PbBr4 (P21/c) | a fit to the RPA's screening (on r2SCAN's bands) | inverse screening length μ: 1.13 Å⁻¹
LaHf2F11 (#72) | a fit to the RPA's screening (on r2SCAN's bands) | inverse screening length μ: 1.37 Å⁻¹